DFT results

Compound; System; Method; Remark; Result
glassy Zn2SiO4; reaction Si-O + HCl → Si-Cl + H-O of one molecule with one Si-O bond, one scissile bond (1.61 Å, chosen for a low TS), attacked Si center bound to 4 O, leaving-group O to 1 Si and 2 Zn at 100° and 163° to the scissile bond; r2SCAN+rVV10; "this method missed its lab check on reaction energies; a learned potential made the glass; other bonds change too; the search is unsure in glasses with a metal; the molecule splits at another bond first"; "ΔGr (T = 25 °C, pi = 1 bar for every gas) 1.26 eV; ΔGr (T = 400 °C, pi = 1 bar for every gas) 1.86 eV; ΔGr (T = 900 °C, pi = 1 bar for every gas) 2.63 eV"
Si42C10O64 model of amorphous silicon oxycarbide containing 9 at.% carbon and no hydrogen; reaction Si-C + H2S → Si-SH + H-C of one molecule with one Si-C bond, site: 1.97 Å Si–C bond selected for low product energy, Si coordinated by 3 O and 1 C, leaving C by 4 Si, angles to the bond 100°, 110° and 111°; r2SCAN+rVV10; "this method missed its lab check on reaction energies; the glass is a bond-switching model"; "ΔGr (T = 25 °C, pi = 1 bar for every gas) -1.38 eV; ΔGr (T = 400 °C, pi = 1 bar for every gas) -0.77 eV; ΔGr (T = 900 °C, pi = 1 bar for every gas) 0.01 eV"
Si32P4O74 model of phosphosilicate glass with one phosphorus atom per eight silicon atoms; reaction Si-O + CH3OH → Si-OCH3 + H-O of one molecule with one Si-O bond, at one 1.63 Å bond selected for a low transition-state energy, attacked Si coordinated by 4 O, leaving O by 1 P and 1 Si, Si–O–P angle 155°; r2SCAN+rVV10; "this method missed its lab check on reaction energies; the glass is a bond-switching model"; "ΔGr (T = 25 °C, pi = 1 bar for every gas) 0.20 eV; ΔGr (T = 400 °C, pi = 1 bar for every gas) 0.93 eV; ΔGr (T = 900 °C, pi = 1 bar for every gas) 1.85 eV"
glassy In2O3; reaction In-O + CH3OH → In-OCH3 + H-O of one molecule with one In-O bond, for one 2.19 Å bond chosen as representative, with 6 O around the In under attack and 4 In around the leaving O, at 97°, 98° and 99° to the bond; r2SCAN+rVV10; "this method missed its lab check on reaction energies; a learned potential made the glass; other bonds change too; the search is unsure in glasses with a metal; the molecule splits at another bond first; the attacked bond doesn't fully break"; "ΔGr (T = 25 °C, pi = 1 bar for every gas) 3.71 eV; ΔGr (T = 400 °C, pi = 1 bar for every gas) 4.50 eV; ΔGr (T = 900 °C, pi = 1 bar for every gas) 5.50 eV"
glassy Na2Si2O5; reaction Na-O + NH3 → Na-NH2 + H-O of one molecule with one Na-O bond, one selected 2.2 Å bond with a low TS and a low product, the attacked Na bonded to 3 O, the leaving O bonded to 1 Si and 2 Na at 87° and 145° to the bond; r2SCAN+rVV10; "this method missed its lab check on reaction energies; a learned potential made the glass; other bonds change too; the search is unsure in glasses with a metal; includes a lasting rearrangement of the glass"; "ΔGr (T = 25 °C, pi = 1 bar for every gas) 0.72 eV; ΔGr (T = 400 °C, pi = 1 bar for every gas) 1.27 eV; ΔGr (T = 900 °C, pi = 1 bar for every gas) 1.96 eV"
glassy LaAlO3; reaction La-O + CH3OH → La-OCH3 + H-O of one molecule with one La-O bond, at one representative 2.64 Å La–O bond, attacked La coordinated by 7 O, leaving O by 2 Al and 1 La at 92° and 113° to that bond; r2SCAN+rVV10; "this method missed its lab check on reaction energies; a learned potential made the glass; other bonds change too; the search is unsure in glasses with a metal; the attacked bond doesn't fully break"; "ΔGr (T = 25 °C, pi = 1 bar for every gas) 2.76 eV; ΔGr (T = 400 °C, pi = 1 bar for every gas) 3.54 eV; ΔGr (T = 900 °C, pi = 1 bar for every gas) 4.54 eV"
amorphous hydrogenated silicon with 10 at.% hydrogen content (simulated as H12Si108); reaction Si-H + NH3 → Si-NH2 + H2 of one molecule with one Si-H bond, single 1.5 Å Si–H bond, a low-TS choice, attacked Si with r(Si–H) = 1.50 Å and r(Si–Si) = 2.32, 2.36, 2.37 Å, leaving H linked to 1 Si; r2SCAN+rVV10; "this method missed its lab check on reaction energies; a learned potential made the glass; some cells of the glass have a lower form"; "ΔrG at 25 °C and gas partial pressures of 1 bar each, with the by-product released as a gas -0.38 eV; ΔrG at 400 °C and gas partial pressures of 1 bar each, with the by-product released as a gas -0.30 eV; ΔrG at 900 °C and gas partial pressures of 1 bar each, with the by-product released as a gas -0.24 eV"
glassy SrTiO3; reaction Ti-O + H2 → Ti-H + H-O of one molecule with one Ti-O bond, for one 1.79 Å Ti–O bond chosen for a low-energy transition state, attacked Ti bonded to 5 O, leaving O bonded to 1 Ti and 3 Sr at 108°, 119° and 131° to that bond; r2SCAN+rVV10; "this method missed its lab check on reaction energies; a learned potential made the glass; other bonds change too; the search is unsure in glasses with a metal; reducing the cations instead may be far more favourable; the attacked bond doesn't fully break"; "ΔGr (T = 25 °C, pi = 1 bar for every gas) 0.79 eV; ΔGr (T = 400 °C, pi = 1 bar for every gas) 1.30 eV; ΔGr (T = 900 °C, pi = 1 bar for every gas) 1.97 eV"